Na3VO4 [P21/m] by r2SCAN => mass density 2.85 g/cc, energy above the lowest-energy combination of other phases 31 meV atom⁻¹, cohesive energy E_c 4.72 eV atom⁻¹; vs lab value: Na3VO4 (cubic): density = 2.722 g/cm³
half-Heusler MgCuSb [F-43m] by PBE => mass density 5.70 g/cc, energy above the lowest-energy combination of other phases -66 meV atom⁻¹, cohesive energy E_c 2.85 eV atom⁻¹, Fermi-level density of states 0.15 per eV per atom
V2Co3NiSi2 [Pn-3m] by r2SCAN => mass density 7.29 g/cc, energy above the lowest-energy combination of other phases 66 meV atom⁻¹, cohesive energy E_c 5.10 eV atom⁻¹, Fermi-level density of states 0.72 per eV per atom
NaCoAsO₄ [P2₁] by PBE => mass density 3.33 g/cc, energy above the lowest-energy combination of other phases 65 meV atom⁻¹, cohesive energy E_c 4.36 eV atom⁻¹
titanium tantalum beryllium boride TiTaBe₂B₂ [P6₃/mmc] by r2SCAN => mass density 7.60 g/cc, energy above the lowest-energy combination of other phases 40 meV atom⁻¹, cohesive energy E_c 6.10 eV atom⁻¹, Fermi-level density of states 0.25 per eV per atom
Ce-Ru-Sn compound CeRuSn [C2/m] by r2SCAN => mass density 8.71 g/cc, cohesive energy E_c 5.21 eV atom⁻¹, Fermi-level density of states 0.60 per eV per atom
Ta₄AlC₃ MAX phase by PBEsol => mass density 12.95 g/cc, Fermi-level density of states 0.34 per eV per atom; vs lab value: density = 13.2 g/cm³ (β, 413 MAX phase)
rubidium sodium osmium oxide Rb₂NaOsO₆ [P4mm] by r2SCAN => mass density 4.89 g/cc, energy above the lowest-energy combination of other phases 131 meV atom⁻¹, cohesive energy E_c 4.10 eV atom⁻¹
sodium lithium niobium oxide Na₂LiNbO₄ [Pc] by r2SCAN => mass density 3.12 g/cc, energy above the lowest-energy combination of other phases 43 meV atom⁻¹, cohesive energy E_c 5.15 eV atom⁻¹
CsLiZnS2 [P222] by r2SCAN+rVV10 => mass density 3.91 g/cc, energy above the lowest-energy combination of other phases -47 meV atom⁻¹, cohesive energy E_c 3.41 eV atom⁻¹
potassium sodium zirconium fluoride KNaZrF₆ [P312] by PBE => mass density 2.93 g/cc, energy above the lowest-energy combination of other phases 15 meV atom⁻¹, cohesive energy E_c 5.05 eV atom⁻¹
scandium selenide Sc₂Se₃ [Fddd] by r2SCAN+rVV10 => mass density 4.55 g/cc, energy above the lowest-energy combination of other phases -99 meV atom⁻¹, cohesive energy E_c 5.28 eV atom⁻¹; vs lab value: density = 4.55 g/cm³ (Sc2S3 type, orthorhombic, 298 K), cohesive energy = 4.91 eV per atom (heats of formation)